Simulation summary

## Ca3Mg4Sc (P4/mmm), (110) surface, 13.4 Å film
r²SCAN results
D(E) averaged from about 0.2 eV below to about 0.2 eV above EF: 0.902 states/eV per atom

## (001)-oriented orthorhombic PtCuSb surface (Cmce), slab thickness = 12.9 Å
vdW-DF3-opt2 results
D(E) averaged from about 0.2 eV below to about 0.2 eV above EF: 0.508 states/eV per atom

## (100)-oriented tetragonal CuPdPtHf surface (I-4m2), slab thickness = 5.9 Å
PBEsol results
D(E) averaged from about 0.2 eV below to about 0.2 eV above EF: 0.847 states/eV per atom

## Cu5Zn2Al, (100) film, about 7 Å thick ({110} on the underlying tetragonal axes)
r²SCAN results
remark: doubtful
D(E) averaged from about 0.2 eV below to about 0.2 eV above EF: 0.372 states/eV per atom